First-principles data

| Formula | System | Method | Remark | ⁶⁹Ga nuclear quadrupole coupling eQV_zz/h [MHz] | EFG asymmetry (Vxx − Vyy)/Vzz | Integrated spin magnetization in the atom's Voronoi volume [electrons] | s-projected spin magnetization within the atom's PAW sphere [electrons] | PAW-sphere p spin population of the atom [electrons] | d contribution to the site's PAW-sphere spin magnetisation [electrons] |
|---|---|---|---|---|---|---|---|---|---|
| GaN | Li–Fe defect pair (Li_Ga–Fe_Ga), charge -1, spin 3, about Cs symmetry, nucleus: Ga with 4 N at 1.90 to 1.98 Å, 3.15 Å from the atom with the most spin, mean of 2 alike | HSE06 | a state with opposed spins is lower; not HSE06's ground state | -14.9 | 0.44 | 0.017 | 0.004 | 0.008 | 0.007 |